Calculated properties

- Ag1 Ba2 Rh1 (R3m): r2SCAN+rVV10 interband ε2 (3 eV) 6.7, interband ε2 (5 eV) 2.6
- Ca3Pd6Ga2 (Im-3m): r2SCAN interband ε2 (3 eV) 9.7, interband ε2 (5 eV) 3.7
- B4 Ca2 Co2 Rh3 (Fmmm): r2SCAN interband ε2 (3 eV) 11, interband ε2 (5 eV) 6.2
- Rh4PtZn5 (P4/mmm): r2SCAN interband ε2 (3 eV) 11, interband ε2 (5 eV) 5.0
- Ag2 La5 Pd5 (C2/m): r2SCAN interband ε2 (0.5 eV) 72, interband ε2 (0.75 eV) 42, interband ε2 (1 eV) 26, interband ε2 (1.25 eV) 20, interband ε2 (1.5 eV) 17, interband ε2 (2 eV) 14
- Pt7 Zn3 (C2/m): r2SCAN interband ε2 (0.5 eV) 89, interband ε2 (0.75 eV) 71, interband ε2 (1 eV) 59, interband ε2 (1.25 eV) 42, interband ε2 (1.5 eV) 34, interband ε2 (2 eV) 27
- Cu3 Ga4 Rh1 Sr2 (P4̄m2): r2SCAN interband ε2 (0.5 eV) 61, interband ε2 (0.75 eV) 52, interband ε2 (1 eV) 38, interband ε2 (1.25 eV) 29, interband ε2 (1.5 eV) 24, interband ε2 (2 eV) 13
- Au2 Ba3 Si4 (C2/m): r2SCAN interband ε2 (0.5 eV) 30, interband ε2 (0.75 eV) 23, interband ε2 (1 eV) 14, interband ε2 (1.25 eV) 12, interband ε2 (1.5 eV) 14, interband ε2 (2 eV) 8.1
- Ir1 Rh4 Ta5 (P4/mmm): r2SCAN interband ε2 (3 eV) 21, interband ε2 (5 eV) 13
- Bi1 Hf1 Pd2 (P4/mmm): r2SCAN interband ε2 (0.5 eV) 23, interband ε2 (0.75 eV) 28, interband ε2 (1 eV) 18, interband ε2 (1.25 eV) 18, interband ε2 (1.5 eV) 24, interband ε2 (2 eV) 21
- Ag4 Al5 Ba2 Li1 (Amm2): r2SCAN interband ε2 (3 eV) 12, interband ε2 (5 eV) 4.6
- AlB2-type zirconium diboride: r2SCAN interband ε2 (3 eV) 14, interband ε2 (5 eV) 8.3